CaIn₂CdCl₆ [R3, #146] by PET-OMAD-S (machine-learned potential) => elastic constant C44 9.78 GPa, Poisson's ratio (Hill average) 0.370, longitudinal speed of sound in a polycrystal 3.185 km/s, transverse speed of sound in a polycrystal 1.445 km/s, elastic Debye temperature 160.0 K
ZrNbGa [I4/mmm, #139] by PET-OMAD-S (machine-learned potential) => elastic constant C44 50.86 GPa, Poisson's ratio (Hill average) 0.357
Ga₃AlNAs₃ [P3m1, #156] by GFN1-xTB (tight binding) => elastic constant C44 21.03 GPa, Poisson's ratio (Hill average) 0.319, Vickers hardness (empirical estimate) 4.121 GPa, longitudinal speed of sound in a polycrystal 4.629 km/s, transverse speed of sound in a polycrystal 2.388 km/s, elastic Debye temperature 290.4 K
NaAgCrO₄ [I-4, #82] by PET-MAD-S 1.6 (machine-learned potential) => elastic constant C44 5.71 GPa, Poisson's ratio (Hill average) 0.427, longitudinal speed of sound in a polycrystal 3.617 km/s, transverse speed of sound in a polycrystal 1.293 km/s, elastic Debye temperature 169.5 K
Mg₂Y₃ [P4/mmm, #123] by PET-MAD-S 1.6 (machine-learned potential) => elastic constant C44 39.82 GPa, Poisson's ratio (Hill average) 0.255, longitudinal speed of sound in a polycrystal 4.407 km/s, transverse speed of sound in a polycrystal 2.528 km/s, elastic Debye temperature 272.1 K
Fe₅Al₂ [R-3m, #166] by EAM (force field) => elastic constant C44 61.51 GPa, Poisson's ratio (Hill average) 0.289, longitudinal speed of sound in a polycrystal 6.136 km/s, transverse speed of sound in a polycrystal 3.344 km/s, elastic Debye temperature 477.0 K
Mn₄Co₃Fe [P4/mmm, #123] by PET-OMat-S (machine-learned potential) => elastic constant C44 119.8 GPa, Poisson's ratio (Hill average) 0.261, longitudinal speed of sound in a polycrystal 6.008 km/s, transverse speed of sound in a polycrystal 3.416 km/s, elastic Debye temperature 502.3 K
In₅PSb₄ [I-4, #82], at 3 GPa by DFT-PBEsol => elastic constant C44 29.88 GPa, Poisson's ratio (Hill average) 0.335, longitudinal speed of sound in a polycrystal 3.897 km/s, transverse speed of sound in a polycrystal 1.942 km/s, elastic Debye temperature 207.1 K